First-principles data

| Formula | Symmetry | System | Method | Work function [eV] |
|---|---|---|---|---|
| NiAs-type RhBi | - | (101̄1) face, outermost layer half a layer of Rh, subsurface Bi | r2SCAN meta-GGA | 4.18 |
| tetragonal Hf1 Mg1 Pd1 Zr1 | P4mm, tetragonal | (100) face, outermost layer half a layer of ZrPd, subsurface MgHf | r2SCAN meta-GGA | 3.56 |
| monoclinic C2 Co1 La1 | Cc, monoclinic | (110) face, outermost layer La, subsurface C | r2SCAN meta-GGA | 2.16 |
| tetragonal Cu1 Ge1 P1 Zr1 | P4/nmm, tetragonal | (112) face, outermost layer P, subsurface Zr₂Cu₂Ge₂ | r2SCAN meta-GGA | 4.43 |
| β-Mn-type Pd₃Ag₂S | - | (110) face, outermost layer 2 Ag, subsurface 2 Pd | r2SCAN meta-GGA | 4.42 |
| cubic Cu3 Mn1 | Pm3̄m, cubic | (110) face, outermost layer half a layer of Cu, subsurface MnCu | r2SCAN meta-GGA | 4.47 |
| orthorhombic Co1 Mo1 P1 | Pnma, orthorhombic | (100) face, outermost layer Mo, subsurface Co | r2SCAN meta-GGA | 3.75 |
| Ti4NiC2 | Cmcm | (001) surface, ending in TiNi over Ti | r2SCAN meta-GGA | 4.21 |
| tetragonal Cu1 Ge2 La1 Mn1 | I4̄m2, tetragonal | (101) face, outermost layer Mn, subsurface Ge | r2SCAN meta-GGA | 3.99 |
| monoclinic As1 Sc5 Te5 | C2/m, monoclinic | (001) face, outermost layer half a layer of Te, subsurface Te and Sc | r²SCAN+rVV10 | 4.36 |
| trigonal Ga3 Pt2 | P3̄m1, trigonal | (101̄0) face, outermost layer PtGa, subsurface PtGa | r2SCAN meta-GGA | 4.62 |
| Ba2CoRhGa6 | R-3m | (10-11) surface, ending in Rh over Ga | r2SCAN meta-GGA | 3.70 |
| tetragonal Cu2 Ge2 Sm1 | I4/mmm, tetragonal | (103) face, outermost layer Cu, subsurface Ge | r2SCAN meta-GGA | 4.07 |
| tetragonal Al2 Ba1 Si2 | I4/mmm, tetragonal | (001) face, outermost layer half a layer of Ba, subsurface Si | r2SCAN meta-GGA | 1.57 |
| Mn4GaAl | P-1 | (001) surface, ending in Mn2Al over Mn2Ga | r2SCAN meta-GGA | 4.38 |
| WRu3 | Pm-3m | (110) surface, ending in half a plane of Ru over WRu | r2SCAN meta-GGA | 4.34 |
| cubic C1 In2 Y6 | Fm3̄m, cubic | (100) face, outermost layer Y₄C, subsurface Y₂In₂ | r2SCAN meta-GGA | 3.23 |
| triclinic Eu8 In3 | P1̄, triclinic | (001) face, outermost layer half a layer of Eu, subsurface Eu | r2SCAN meta-GGA | 2.30 |
| cubic Ni2 Sn1 Zr1 | Fm3̄m, cubic | (111) face, outermost layer Zr, subsurface Ni | r2SCAN meta-GGA | 2.87 |
| CsCl-type LaMg | - | (100) face, outermost layer La, subsurface Mg | r2SCAN meta-GGA | 2.46 |
| tetragonal Ni3 Sc4 Zn1 | P4/mmm, tetragonal | (100) face, outermost layer Sc₂NiZn, subsurface Sc₂Ni₂ | r2SCAN meta-GGA | 3.66 |
| hexagonal Ag1 Sb3 Zr5 | P6₃/mcm, hexagonal | (101̄0) face, outermost layer Sb, subsurface Zr | r2SCAN meta-GGA | 4.08 |
| Sc5Ag4Zn | P4/mmm | (001) surface, ending in Sc over Ag, Sc and Zn | r2SCAN meta-GGA | 3.43 |
| cubic perovskite SrNbO₃ | - | (210) face, outermost layer NbO₂, subsurface SrO | r2SCAN meta-GGA | 3.42 |